Simulation summary

Crystal & Symmetry & Case & Theory & Remark & Result \\
\hline
Ti2MnRh2CuGa2 & P-4m2 & - & PBEsol & - & bulk modulus B0 200 GPa \\
Mg2VO3 & Immm & -2% uniaxial strain along [010] & HSE06 & - & unit cell dimension a 2.978 Å; b 4.168 Å; c 9.081 Å; ρ 4.347 g/cc; average nearest-neighbour interatomic distance 2.085 Å; d_min(O–first shell) 2.084 Å \\
MgPbSnTe3 & P3m1 & - & PBEsol & - & average volume per atom 30.2 Å^3/atom \\
Nb2BiS6 & C2/m & -1.5% biaxial strain in the (001) plane, other dimensions held & HSE06 & - & density of states N(E) averaged over approximately EF ± 0.2 eV 0.093 states/eV per atom \\
C6H4S4 & P21/c & at 1.5 GPa & HISS & - & electron band mass 1.13 m0 \\
Pb3ZrTi2O9 & Cmmm & at 6 GPa & LAK & doubtful & electron band mass 0.79 m0 \\
palmierite-type strontium orthovanadate & - & +3% biaxial strain in the (0001) plane, other dimensions held & r2SCAN-L & - & electron band mass 2.21 m0 \\
Pb7Se3Te4 & R-3m & R-3m order with 29% unlike pairs & vdW-DF-C09 & doubtful: it includes the strain energy of another functional's geometry & ΔEf -0.49 eV/atom \\
CaAu5Pb2 & Immm & - & rev-vdW-DF2 & doubtful: it includes the strain energy of another functional's geometry & ΔEf -0.23 eV/atom \\
oxygen difluoride & Fm-3m & - & RPA@r2SCAN & - & energy relative to the Pnma phase 1391 meV atom⁻¹ \\
FeRhPt & I4mm & - & LDA (VWN) & not the ground state & density of states N(E) averaged over approximately EF ± 0.2 eV 1.362 states/eV per atom; mean carrier speed at the Fermi energy 3.406 10⁵ m/s; DOS spin polarization near EF 25.70 %; largest atomic spin magnetic moment 2.478 Bohr magnetons \\
Mo2TiSe6 & C2/m & - & r2SCAN+rVV10 & - & ΔEf -0.83 eV/atom \\